DFT results

Compound & Space group & Case & Theory & Result \\
\hline
BiSb3Se3Te3 & Cm & - & PBE+D3(BJ) & calculated HOMO-LUMO gap 0.059 eV \\
ZrSn$_{2}$S$_{5}$Se & P3m1 & point defect $\mathrm{As_{Se}}$, on 1 of 4 sublattice sites & PBE0 & calculated HOMO-LUMO gap 0.000 eV \\
InAlPAs & P3m1 & point defect $\mathrm{V_{As}}^{0}$ (next to 3 Al and 1 In), simulation box of 36 atoms & r²SCAN & calculated HOMO-LUMO gap 0.000 eV \\
In3Al3As2Sb4 & P3m1 & - & r²SCAN & calculated HOMO-LUMO gap 0.057 eV \\
Ga2AlInAs3Sb & P1, no. 1 & Ge dopant on an In site, 1 in every 4 substituted & GGA-PBEsol & calculated HOMO-LUMO gap 0.000 eV \\
Ge$_{3}$As$_{4}$ & P31c & point defect $\mathrm{V_{Ge}}^{0}$ (site 2 of 2), simulation box of 28 atoms & GGA-PBEsol & calculated HOMO-LUMO gap 0.000 eV \\
AlBN$_{2}$ & Cm & point defect $\mathrm{C_{N}}$ (site 5 of 6), on 1 of 18 sublattice sites & HSE06@PBE & calculated HOMO-LUMO gap 1.581 eV; maximum local spin moment 0.208 Bohr magnetons \\
Ge$_{5}$Si & P6$_{3}$mc & point defect $\mathrm{P_{Si}}$, on 1 of 6 sublattice sites & GGA-PBEsol & calculated HOMO-LUMO gap 0.000 eV \\
In$_{2}$Ga$_{3}$As$_{3}$Sb$_{2}$ & Cm & - & HSE06 & calculated HOMO-LUMO gap 0.123 eV \\
In6P5Sb & P1 & - & revPBE & calculated HOMO-LUMO gap 0.114 eV \\
ordered SnS$_{1.5}$Te$_{0.5}$ & R$\bar{3}$m & point defect $\mathrm{Cl_{Te}}$, on 1 of 4 sublattice sites & PBE+D3 & calculated HOMO-LUMO gap 0.000 eV \\
AlIn$_{3}$SbAs$_{3}$ & R3m & point defect $\mathrm{Sb_{Al}}^{0}$, simulation box of 32 atoms & GGA-PBEsol & calculated HOMO-LUMO gap 0.100 eV \\
Sr3In6PbAs5 & P31m & close pair & SCAN & calculated HOMO-LUMO gap 0.000 eV \\
ordered Ge$_{0.75}$Si$_{0.25}$ & C2/m & point defect $\mathrm{P_{Si}}$, +1% biaxial strain in the (11$\bar{2}$0) plane, 1/8 doping & LDA & calculated HOMO-LUMO gap 0.000 eV \\
ordered Ge$_{0.375}$Si$_{0.625}$ & Cm & point defect $\mathrm{V_{Ge}}^{0}$ (next to 1 Ge and 3 Si), simulation box of 32 atoms & LDA & calculated HOMO-LUMO gap 0.000 eV \\
Ta$_{2}$Nb$_{4}$AsP$_{5}$ & Imm2 & - & TPSS & calculated HOMO-LUMO gap 0.000 eV \\
Hf2ZrSe6 & P-3m1 & P substituting for Se (site 2 of 3), 4.17% P & GGA-PBE & calculated HOMO-LUMO gap 0.000 eV \\
Al$_{3}$As$_{2}$Sb & P3m1 & point defect $\mathrm{V_{Al}}^{0}$ (site 3 of 6), simulation box of 48 atoms & HSE06 & calculated HOMO-LUMO gap 0.000 eV \\
Bi3TeSe2 & P3m1 & neutral Se-on-Bi antisite (site 6 of 6), 36-atom cell & LDA & calculated HOMO-LUMO gap 0.000 eV \\
Sn$_{3}$GeSi$_{2}$ & P3m1 & point defect $\mathrm{O_{i}}^{0}$, simulation box of 24 atoms & GGA-PBE & calculated HOMO-LUMO gap 0.128 eV \\
InAlN2 & I-42d & Pb substituting for In, 1 in 8 & GGA-PBE & calculated HOMO-LUMO gap 0.000 eV \\
LiMnNbO4 & P4322 & N substituting for O (site 1 of 2), 1 in 16 & HSE06 & calculated HOMO-LUMO gap 1.299 eV; cell spin magnetic moment 19 Bohr magnetons; maximum local spin moment 4.538 Bohr magnetons \\
Ge3Si3N8 & R3 & C substituting for N (next to 3 Si), 1 in 16 & r²SCAN & calculated HOMO-LUMO gap 1.627 eV \\
graphite (C) & P6$_{3}$/mmc & - & non-SCC DFTB+LJ (tight binding) & calculated HOMO-LUMO gap 0.000 eV \\